Computed values

We ran r²SCAN+rVV10 on rev-vdW-DF2 geometries on an ordered monolayer of the thiol C10H5F17S (R-SH → RS* + H*, R = 1H,1H,2H,2H-perfluorodecyl, H* on a surface anion) on bare tetragonal SrTiO3(001), TiO2-ended (coverage 3.3 molecules nm⁻², 1 per surface cell) (remark: this kind of calculation missed its lab check; such changes were mostly too negative) and found that its WF shift vs. uncoated substrate (flat-band vacuum-level step) is 1.36 eV. We ran optB88-vdW on rev-vdW-DF2 geometries on an ordered monolayer of the phosphonic acid C10H6F17O3P (R-PO(OH)2 → RPO3H* + H*, R = 1H,1H,2H,2H-perfluorodecyl, H* on a surface anion) on clean wurtzite ZnO(10-10) slab (coverage 2.39 molecules nm⁻², 2 per surface cell) (remark: this kind of calculation missed its lab check; such changes were mostly too negative) and found that its WF shift vs. uncoated substrate (flat-band vacuum-level step) is 0.20 eV. We ran BEEF-vdW on rev-vdW-DF2 geometries on an ordered monolayer of the phosphonic acid C2H7O3P (R-PO(OH)2 → RPO3H* + ½ H2, R = ethyl) on bare Au(111) (4.58 molecules per nm², 1 per cell) (remark: this kind of calculation missed its lab check; such changes were mostly too negative; without the herringbone reconstruction) and found that its work function shift ΔΦ on coating is -0.95 eV. When an ordered monolayer of the thiol C6H5F9S (R-SH → RS* + H*, R = 1H,1H,2H,2H-perfluorohexyl, H* on a surface anion) on clean TiO2 anatase (101) (coverage 3.45 molecules nm⁻², 2 per surface cell) is calculated with rev-vdW-DF2 (remark: this kind of calculation missed its lab check; such changes were mostly too negative; protons moved, so the layer isn't quite the equation's product), the WF shift vs. uncoated substrate (flat-band vacuum-level step) is -0.55 eV. When an ordered monolayer of the alkyne C10H18 (R-C≡CH → RCC* + ½ H2, R = octyl) on bare (111)-oriented aluminum surface (coverage 4.15 molecules nm⁻², 2 per surface cell) is calculated with optB88-vdW on rev-vdW-DF2 geometries (remark: this kind of calculation missed its lab check; such changes were mostly too negative; noisy by about 0.05 eV; a thicker slab binds a little more weakly), the work function shift ΔΦ on coating is -1.17 eV. When an ordered monolayer of the carboxylic acid C8H8O2 (R-COOH → RCOO* + H*, R = benzyl, H* on a surface anion) on adsorbate-free GaN(10-10) (coverage 3.04 molecules nm⁻², 1 per surface cell) is calculated with optB88-vdW on rev-vdW-DF2 geometries (remark: this kind of calculation missed its lab check; such changes were mostly too negative), the WF shift vs. uncoated substrate (flat-band vacuum-level step) is -1.17 eV.